Calculated properties

a free-standing (100) film of 6 cation layers cut from antipolar orthorhombic (Pbca) ZrO2 (indexed on a 10.1 × 5.3 × 5.1 Å cell, with 3 H2O taken up on each face per 27 Å² cell) was studied in r2SCAN+rVV10 (remark: not checked against measurements), where its average nearest-neighbour bond length in cation plane 1 counted inwards from the surface (mean of upper and lower faces) equals 2.144 angstrom, its average nearest-neighbour bond length in cation plane 2 counted inwards from the surface (mean of upper and lower faces) equals 2.150 angstrom and its average nearest-neighbour bond length in cation plane 3 counted inwards from the surface (mean of upper and lower faces) equals 2.150 angstrom.
an unsupported 6-cation-layer Hf₀.₅Zr₀.₅O₂ (100) slab cleaved from the centrosymmetric orthorhombic Pbcn phase (pristine surface, alternating planes of hafnium and zirconium, indexed using lattice parameters 4.9, 5.7 and 5.2 Å) was studied in r2SCAN+rVV10 (remark: not checked against measurements), where its average nearest-neighbour bond length in cation plane 1 counted inwards from the surface (mean of upper and lower faces) equals 2.018 angstrom, its average nearest-neighbour bond length in cation plane 2 counted inwards from the surface (mean of upper and lower faces) equals 2.090 angstrom and its average nearest-neighbour bond length in cation plane 3 counted inwards from the surface (mean of upper and lower faces) equals 2.089 angstrom.
a free-standing (101) film of 10 cation layers cut from polar orthorhombic (Pca21) HfO2 (polar axis c, bare) was studied in r2SCAN+rVV10 (remark: not checked against measurements; it may have no barrier to the lower form; only metastable), where its layer-averaged bond length for cation layer 1 (layer 1 at the positive polar face) equals 2.031 angstrom, its layer-averaged bond length for cation layer 2 (layer 1 at the positive polar face) equals 2.140 angstrom, its layer-averaged bond length for cation layer 3 (layer 1 at the positive polar face) equals 2.118 angstrom, its layer-averaged bond length for cation layer 4 (layer 1 at the positive polar face) equals 2.131 angstrom, its layer-averaged bond length for cation layer 5 (layer 1 at the positive polar face) equals 2.123 angstrom and its layer-averaged bond length for cation layer 6 (layer 1 at the positive polar face) equals 2.117 angstrom.
an unsupported 6-cation-layer slab model of the brookite TiO₂ (100) surface (each surface loses 1 O per 28 Å² cell and gains 2 Cl per O lost, hkl referred to a 9.2 × 5.4 × 5.1 Å cell) was studied in r2SCAN+rVV10 (remark: not checked against measurements), where its average nearest-neighbour bond length in cation plane 1 counted inwards from the surface (mean of upper and lower faces) equals 1.996 angstrom, its average nearest-neighbour bond length in cation plane 2 counted inwards from the surface (mean of upper and lower faces) equals 1.943 angstrom and its average nearest-neighbour bond length in cation plane 3 counted inwards from the surface (mean of upper and lower faces) equals 1.943 angstrom.